Calculated properties

| Crystal | Symmetry | Case | Method | Result |
|---|---|---|---|---|
| Cd6Se5Te | R3 | Hg substituting for Cd (site 3 of 4), 1 in 12 | LDA | theoretical largest spacing between adjacent energy levels near the Fermi level 0.293 eV; theoretical HOMO-LUMO gap 0.293 eV |
| WSSe | P$\bar{3}$m1 | freestanding sheet, 4-layer slab | HSE06@PBE | electron affinity χ 3.31 eV |
| chalcopyrite AgAlS$_2$(110) | - | 6.0 Å thick | PBEsol | electron affinity χ 4.29 eV |
| TaW$_2$C$_3$(11$\bar{2}$0) | P$\bar{6}$m2 | 4.4 Å thick | PBEsol | DOS near E$_F$ (about ±0.2 eV) 0.746 states/eV per atom |
| NbWSe$_4$ | P$\bar{3}$m1 | Mo substitutional on W, 1 in every 6 substituted | PBE+D3(BJ) | DOS near E$_F$ (about ±0.4 eV) 0.386 states/eV per atom |
| KBa$_3$ | Fm$\bar{3}$m | - | LDA (VWN) | DOS near E$_F$ (about ±0.4 eV) 1.580 states/eV per atom |
| LuNiZnIn | F$\bar{4}$3m | Ga substitutional on Zn, 1 in every 8 substituted | PBEsol | a 6.468 Å; mean distance between the dopant and its 8 nearest neighbours 2.820 Å; relative change in mean atomic volume 0.274 % |
| Be$_2$Co$_4$GaGe(11$\bar{2}$0) | R$\bar{3}$m | 9.6 Å thick | PBEsol | DOS near E$_F$ (about ±0.2 eV) 0.668 states/eV per atom |